Simulation summary

| Formula | Symmetry | Method | Remark | ΔE_f [eV atom⁻¹] |
|---|---|---|---|---|
| BiZrSc | I4/mmm, tetragonal | WC | - | -0.54 |
| TiTaSi2As2 | P4mm, tetragonal | PBEsol | - | -0.67 |
| NbSi2C3 | Imm2, orthorhombic | PET-OMat-S (machine-learned potential) | - | 0.09 |
| InGa3BSb5 | R3m | HSE06 | - | 0.01 |
| Al2NiRu | Cmmm, orthorhombic | LDA | - | -0.73 |
| GaAlPSb | Pmc21 | LAK | - | -0.39 |
| Rb3Br2Cl | Cmcm, orthorhombic | r²SCAN+D3(BJ) | doubtful: it includes the strain energy of another functional's geometry | -2.17 |
| ordered In0.2Ga0.8N | R3m, rhombohedral | PET-MAD-S 1.6+D3(BJ) (machine-learned potential) | - | -0.56 |
| PdTi6As2 | P-62m, hexagonal | r²SCAN | - | -0.73 |
| Al3In4Sb6As | R3m, rhombohedral | PBEsol+D3(BJ) | doubtful: it includes the strain energy of another functional's geometry | 0.01 |
| ordered InBr0.25Cl0.75 | Cm, monoclinic | PBEsol | - | -0.79 |
| Sn3TiSe8 | P2/m, monoclinic | LDA | doubtful: it includes the strain energy of another functional's geometry | -0.48 |